Simulation summary

crystal; symmetry; system; theory; result
ScInAlN3; P3m1; biaxial ε∥ = +1%, (0001) plane; PET-OMat-S (machine-learned potential); "E_strain 2.944 meV atom⁻¹; average in-plane stress (σxx + σyy)/2 (tensile > 0) 4.327 GPa"
Fe2CoPtNi4; Pmm2; -; MACE-MPA-0 (machine-learned potential); mean atomic volume 12 Å³ per atom
3C-silicon carbide; F-43m; [001] axis strained uniaxially by +2%; r²SCAN; lowest optical-branch frequency at the BZ center (negative for an imaginary mode) 787.0 1/cm
Sn3SeTe2; P-3m1; -; r²SCAN; mean atomic volume 31 Å³ per atom
InGa2Sb2As; P3m1; pressure: 6 GPa; GW (G₀W₀@PBE); theoretical minimum direct band gap 0.731 eV
Mn4CdO8; C2/m; -; PBE; largest local magnetic moment (spin contribution) 3.663 μB
ordered WGe0.6Si1.4; Fmm2; biaxial ε∥ = +0.75%, (001) plane; MACE-MPA-0 (machine-learned potential); mean atomic volume 14 Å³ per atom
WMoS2Se2; P3m1; +1.5% biaxial strain in the (0001) plane, other dimensions held; PBE+D3(BJ); "mean distance to the closest neighbouring atom 2.459 Å; shortest Se–neighbor distance in the first coordination shell 2.531 Å; longest Se–X distance (X = first-shell neighbor) 2.538 Å"